First-principles data

r²SCAN predicts that a freestanding (111) thin film (t = 1.19 nm) of gold in Fm-3m (5 atomic planes, ordered array of 6.8 F adatoms per nm² on the upper surface) has a DOS(E<sub>F</sub>) normalised by the number of atoms in the conductor of 0.289 states/(eV atom).

RPBE on rescaled r2SCAN geometries predicts that a suspended 0.42 nm diameter [110]-oriented nanowire of molybdenum in Im-3m (4 atoms per unit cell) has an electronic density of states at the Fermi energy, N(E<sub>F</sub>) of 0.963 states/(eV atom).

PBEsol on rescaled r2SCAN geometries predicts that a freestanding (10-11) thin film (t = 0.41 nm) of vanadium disilicide in P6<sub>2</sub>22 (9 atomic layers, symmetric Si termination, as-cut d<sub>12</sub> = 0.60 Å to the subsurface Si layer) has an electronic density of states at the Fermi energy, N(E<sub>F</sub>) of 0.517 states/(eV atom).

PBEsol on rescaled r2SCAN geometries gives a freestanding (110) thin film (t = 1.12 nm) of tungsten in Im-3m (5 atomic planes, ordered array of 7 Cl adatoms per nm² on the upper surface) a DOS(E<sub>F</sub>) normalised by the number of atoms in the conductor of 0.643 states/(eV atom).

r2SCAN on rescaled PBEsol geometries gives a freestanding (111) thin film (t = 0.68 nm) of platinum in Fm-3m (3 atomic planes, ordered array of 7.5 O adatoms per nm² on the upper surface) a DOS(E<sub>F</sub>) normalised by the number of atoms in the conductor of 1.15 states/(eV atom).

PBEsol on rescaled r2SCAN geometries gives a freestanding (0001) thin film (t = 1.03 nm) of Al<sub>3</sub>Pd<sub>2</sub> in P-3m1 (10-atomic-layer slab, Al-terminated on both sides, unrelaxed spacing of 1.02 Å to the subsurface Pd layer) an electronic density of states at the Fermi energy, N(E<sub>F</sub>) of 0.197 states/(eV atom).

RPBE on rescaled r2SCAN geometries gives a suspended 1.18 nm diameter [110]-oriented nanowire of osmium monosilicide in Pm-3m (Os<sub>18</sub>Si<sub>18</sub> per period, 36 atoms in total) (remark: functionals differ widely on its moments; its moments gain little, and may vanish with more k-points) an electronic density of states at the Fermi energy, N(E<sub>F</sub>) of 0.922 states/(eV atom).

RPBE on rescaled r2SCAN geometries gives a suspended 2.44 nm diameter [100]-oriented nanowire of AlIr in Pm-3m (Al<sub>52</sub>Ir<sub>52</sub> per period, 104 atoms in total) an electronic density of states at the Fermi energy, N(E<sub>F</sub>) of 0.259 states/(eV atom).

PBEsol predicts that randomly placed Al atoms on Si sites in NiSi2 in Fm-3m (5.8 per 100 lattice sites, or 9% of the Si sites) has an electronic density of states at the Fermi energy, N(E<sub>F</sub>) of 0.27 states/(eV atom).

LDA on PBEsol geometries predicts that randomly distributed substitutional Ni on Si sites in dinickel silicide in Pnma (6.2 per 100 lattice sites, i.e. 19% of the Si sublattice, ferromagnetic initialization) has an electronic density of states at the Fermi energy, N(E<sub>F</sub>) of 0.61 states/(eV atom).

RPBE on rescaled r2SCAN geometries predicts that a freestanding (110) thin film (t = 0.72 nm) of AlSc in Pm-3m (3-layer slab) has an electronic density of states at the Fermi energy, N(E<sub>F</sub>) of 1.10 states/(eV atom).

r²SCAN gives a freestanding (01-12) thin film (t = 0.63 nm) of Al<sub>3</sub>Pt<sub>2</sub> in P-3m1 (9-layer slab) an electronic density of states at the Fermi energy, N(E<sub>F</sub>) of 0.344 states/(eV atom).

r2SCAN on PBEsol geometries predicts that randomly distributed substitutional Sn on Rh sites in rhodium in Fm-3m (c = 2.9/100 per lattice site) has an electronic density of states at the Fermi energy, N(E<sub>F</sub>) of 1.2 states/(eV atom).

r²SCAN gives a freestanding (0001) thin film (t = 2.23 nm) of rhenium in P6<sub>3</sub>/mmc (10-layer slab) an electronic density of states at the Fermi energy, N(E<sub>F</sub>) of 0.633 states/(eV atom).

r²SCAN predicts that a free-standing 0.99 nm diameter [110] nanowire of Os2Al3 in I4/mmm (25 atoms per repeat, as Al15Os10) (remark: partly reconstructed from the ideal cut; magnetic here, unlike the bulk, perhaps spuriously; functionals differ widely on its moments; another spin state competes) has an electronic density of states at the Fermi energy, N(E<sub>F</sub>) of 0.423 states/(eV atom).

RPBE on rescaled r2SCAN geometries predicts that a freestanding (10-10) thin film (t = 1.17 nm) of ruthenium in P6<sub>3</sub>/mmc (10-layer slab, Ru-terminated on both sides with an as-cut outer interlayer spacing of 0.78 Å, ordered F adlayer on the top surface at 8.7 atoms/nm²) (remark: functionals differ widely on its moments) has a DOS(E<sub>F</sub>) normalised by the number of atoms in the conductor of 1.25 states/(eV atom).